When a nanosheet of Mn2Ga2Se5 (2L, θ = 180°, Se aligned over a deeper Se atom) is calculated with rVV10, the density of states within about 0.2 eV of the Fermi level is 0.281 states/eV per atom, the largest spin moment on one atom is 4.262 μB and the binding energy of the two layers is 0.345 J/m².